Calculated properties

amorphous In-Ga-Zn oxide (In:Ga:Zn = 5:1:6), Zn atom (neighbours O at 1.99, 1.99, 2.07, 2.14 and 2.31 Å; H at 1.80 Å; nearest metal Zn at 2.50 Å; 1.8 Å from the defect) at interstitial H (charge 0; as H on metal; nearest metals Zn at 1.8 Å, Zn at 1.8 Å, Zn at 1.8 Å, In at 2.9 Å and Zn at 3.3 Å) by HSE06 on r2SCAN geometries (remark: a learned potential made the glass; the structure isn't a minimum in HSE06; this form is never the stable one in HSE06) => integrated s spin density within the atom's PAW sphere -0.010 electrons, p spin population ρ_p inside the atom's PAW sphere -0.008 electrons, l = 2 spin population in the atom's PAW augmentation sphere 0.048 electrons
amorphous In-Ga-Zn-O (In:Ga:Zn = 1:2:1), Zn atom (neighbours O at 1.87, 1.95 and 1.96 Å; nearest metal Ga at 2.98 Å; 1.88 Å from the defect) at an O vacancy (charge +1; the missing O was bonded to 2 Ga and 1 Zn; nearest metals Ga at 1.9 Å, Zn at 1.9 Å, Ga at 1.9 Å, Ga at 3.1 Å and Ga at 3.3 Å) by HSE06 on r2SCAN geometries (remark: a learned potential made the glass; the structure isn't a minimum in HSE06; this form is never the stable one in HSE06) => integrated s spin density within the atom's PAW sphere 0.010 electrons, p spin population ρ_p inside the atom's PAW sphere 0.023 electrons, l = 2 spin population in the atom's PAW augmentation sphere 0.012 electrons
InGaZnO4 in the amorphous state, H atom (neighbours Zn at 1.65 Å (which has 3 O), In at 2.02 Å (5 O); nearest O at 2.51 and 2.53 Å; H at 1.91 Å) with the most spin in its sphere at an O vacancy holding two H (charge +1; as two H on metals; the missing O was bonded to 3 In and 1 Zn; nearest metals Zn at 1.7 Å, In at 2.3 Å, In at 2.3 Å, In at 2.5 Å and Zn at 3.0 Å) by LAK on r2SCAN geometries (remark: a learned potential made the glass; the structure isn't a minimum in HSE06; this form is never the stable one in HSE06) => integrated s spin density within the atom's PAW sphere 0.165 electrons
amorphous ternary oxide containing gallium and zinc in a mole ratio of 5 to 1, Ga atom (neighbours O at 1.82, 1.85, 1.87 and 1.87 Å; nearest metal Ga at 3.02 Å; 4.5 Å from the defect) at an O vacancy holding one H (charge 0; as H on metal; the missing O was bonded to 2 Ga and 1 Zn; nearest metals Ga at 1.8 Å, Zn at 2.0 Å, Ga at 2.2 Å, Ga at 2.6 Å and Ga at 2.8 Å) by r2SCAN (remark: a learned potential made the glass; this form is never the stable one in HSE06) => integrated s spin density within the atom's PAW sphere 0.004 electrons, p spin population ρ_p inside the atom's PAW sphere 0.003 electrons, l = 2 spin population in the atom's PAW augmentation sphere 0.001 electrons
amorphous ternary oxide containing gallium and zinc in a mole ratio of 1 to 2, Ga atom (neighbours O at 1.83, 1.87 and 1.88 Å; H at 1.65 Å; nearest metal Zn at 2.83 Å; 1.65 Å from the defect) at an O vacancy holding one H (charge 0; as H on metal; the missing O was bonded to 1 Ga and 3 Zn; nearest metals Ga at 1.8 Å, Zn at 2.1 Å, Zn at 2.2 Å, Zn at 3.0 Å and Ga at 3.3 Å) by LAK on r2SCAN geometries (remark: a learned potential made the glass; this form is never the stable one in HSE06) => integrated s spin density within the atom's PAW sphere 0.004 electrons, p spin population ρ_p inside the atom's PAW sphere 0.006 electrons, l = 2 spin population in the atom's PAW augmentation sphere 0.001 electrons
amorphous In-Ga-Zn-O (In:Ga:Zn = 5:1:3), In atom (neighbours O at 2.11, 2.18, 2.19, 2.19, 2.28 and 2.52 Å; nearest metal Zn at 3.03 Å; 4.16 Å from the defect) at interstitial H (charge 0; as H on metal; nearest metals Zn at 1.7 Å, In at 2.2 Å, Zn at 2.6 Å, Ga at 3.0 Å and Ga at 3.2 Å) by r2SCAN (remark: a learned potential made the glass; the structure isn't a minimum in HSE06; this form is never the stable one in HSE06) => integrated s spin density within the atom's PAW sphere -0.001 electrons, p spin population ρ_p inside the atom's PAW sphere 0.001 electrons, l = 2 spin population in the atom's PAW augmentation sphere 0.001 electrons
amorphous In-Ga-Zn oxide (In:Ga:Zn = 3:1:1), In atom (neighbours O at 2.08, 2.09, 2.24 and 2.37 Å; nearest metal Ga at 3.11 Å; 1.89 Å from the defect) with the most spin in its sphere at an O vacancy (charge +1; the missing O was bonded to 3 In and 1 Ga; nearest metals In at 1.9 Å, Ga at 2.0 Å, In at 2.7 Å, In at 2.7 Å and In at 3.6 Å) by r2SCAN (remark: a learned potential made the glass; this form is never the stable one in HSE06) => integrated s spin density within the atom's PAW sphere 0.076 electrons, p spin population ρ_p inside the atom's PAW sphere 0.066 electrons, l = 2 spin population in the atom's PAW augmentation sphere 0.007 electrons
amorphous In-Ga-Zn-O (In:Ga:Zn = 1:3:2), Ga atom (neighbours O at 1.85, 1.86 and 1.87 Å; nearest metal Zn at 2.74 Å; 2.48 Å from the defect) with the most spin in its sphere at an O vacancy holding one H (charge 0; as H on metal; the missing O was bonded to 3 Ga; nearest metals Ga at 1.9 Å, Ga at 1.9 Å, Ga at 2.5 Å, Ga at 3.3 Å and Ga at 3.3 Å) by HSE06 on r2SCAN geometries (remark: a learned potential made the glass; this form is never the stable one in HSE06) => integrated s spin density within the atom's PAW sphere 0.094 electrons, p spin population ρ_p inside the atom's PAW sphere 0.102 electrons, l = 2 spin population in the atom's PAW augmentation sphere 0.014 electrons
amorphous In-Ga-Zn-O (In:Ga:Zn = 1:3:6), O atom (neighbours Zn at 1.90 Å (which has 4 O), Zn at 1.92 Å (4 O), Zn at 1.92 Å (3 O), Zn at 2.08 Å (3 O); 2.48 Å from the defect) with the most spin in its sphere at an O vacancy holding two H (charge +1; as two H on metals; the missing O was bonded to 4 Zn; nearest metals Zn at 1.8 Å, Zn at 2.1 Å, Zn at 2.5 Å, Zn at 2.8 Å and Ga at 3.4 Å) by r2SCAN (remark: a learned potential made the glass; the structure isn't a minimum in HSE06; this form is never the stable one in HSE06) => integrated s spin density within the atom's PAW sphere 0.003 electrons, p spin population ρ_p inside the atom's PAW sphere 0.184 electrons
amorphous ternary oxide containing indium and zinc in a mole ratio of 1 to 2, In atom (neighbours O at 2.10, 2.13, 2.17, 2.17, 2.48 and 2.50 Å; nearest metal Zn at 3.10 Å; 4.75 Å from the defect) at an O vacancy (charge +1; the missing O was bonded to 2 In and 1 Zn; nearest metals Zn at 1.7 Å, In at 2.1 Å, In at 2.1 Å, Zn at 2.9 Å and Zn at 3.2 Å) by r2SCAN (remark: a learned potential made the glass; this form is never the stable one in HSE06) => integrated s spin density within the atom's PAW sphere 0.003 electrons, p spin population ρ_p inside the atom's PAW sphere 0.002 electrons, l = 2 spin population in the atom's PAW augmentation sphere 0.000 electrons
amorphous Ga-Zn oxide (Ga:Zn = 2:1), O atom (neighbours Ga at 1.88 Å (which has 4 O), Ga at 1.93 Å (3 O), Zn at 2.10 Å (5 O), Zn at 2.19 Å (4 O); 2.89 Å from the defect) at an O vacancy holding one H (charge 0; as H on metal; the missing O was bonded to 2 Ga and 1 Zn; nearest metals Ga at 1.7 Å, Ga at 2.1 Å, Zn at 2.2 Å, Ga at 3.1 Å and Ga at 3.3 Å) by HSE06 on r2SCAN geometries (remark: a learned potential made the glass; it may ionize in a larger cell; this form is never the stable one in HSE06) => integrated s spin density within the atom's PAW sphere 0.009 electrons, p spin population ρ_p inside the atom's PAW sphere 0.053 electrons
amorphous Ga-Zn oxide (Ga:Zn = 1:1), Zn atom (neighbours O at 1.98, 1.99, 2.04 and 2.07 Å; nearest metal Ga at 2.87 Å; 4.38 Å from the defect) at an O vacancy holding one H (charge 0; as H on metal; the missing O was bonded to 2 Ga and 2 Zn; nearest metals Ga at 1.8 Å, Ga at 1.8 Å, Zn at 2.3 Å, Zn at 2.3 Å and Zn at 3.5 Å) by r2SCAN (remark: a learned potential made the glass; this form is never the stable one in HSE06) => integrated s spin density within the atom's PAW sphere 0.004 electrons, p spin population ρ_p inside the atom's PAW sphere 0.000 electrons, l = 2 spin population in the atom's PAW augmentation sphere 0.001 electrons